DFT results

HSE06 on r2SCAN+rVV10 geometries gives wurtzite GaN with Lu on 25% of the cation sites (stress-free, one quasi-random Ga36Lu12N48 cell, lowest unconstrained path found for polarization reversal in 48 formula units) a computed E_g (at the transition state) of 2.92 eV. transition-state theory on r2SCAN+rVV10 predicts that the reaction C3H9OSi* + H2O → C3H10OSi + OH* at a full inhibitor layer of (dimethylamino)trimethylsilane (bound by SiMe3(NMe2) + H* → SiC3H9* + C2H7N; 3.0 per nm²) on hydroxylated monoclinic ZrO2 (-111) surface with a bridging OH density of 4.5 nm⁻² (1.33 nm² slab cell, gas phase at 10 Pa) (remark: this method missed its lab check on layers' densities and losses; a higher saddle may lie on the way) has an Arrhenius activation energy of the reaction from the adsorbed state at 250 °C of 0.81 eV, a log10 of the prefactor of the reaction from the adsorbed state in s⁻¹ at 250 °C of 12.2, a decadic logarithm of the rate coefficient in s⁻¹ for reaction out of the adsorbed state at 250 °C of 4.4, a log k_b (base 10, backward reaction, s⁻¹) at 250 °C of 12.0 and a log10 of the reaction probability per impingement at T = 250 °C of -4.8. PBEsol on r2SCAN geometries predicts that an added Bi atom in a-Al2O3 (charge state q = +1, arithmetic mean over cells) (remark: not checked against measurements; a learned potential made the glass; a lower path may be missing) has a migration barrier over 10 Å from the lowest-energy site of 4.07 eV. r2SCAN + Landauer transport predicts that the (21-32) twin grain boundary in WC-structured TaN (remark: this method missed its lab check on pure metals' clean boundaries; sensitive to the cell, as the crystal has few channels) has an area-normalized resistance of 121 fΩ m², an electron reflection coefficient R (mean) of 79.4 % and a Landauer–Büttiker conductance per unit area of 0.006563 ×10¹⁵ S/m².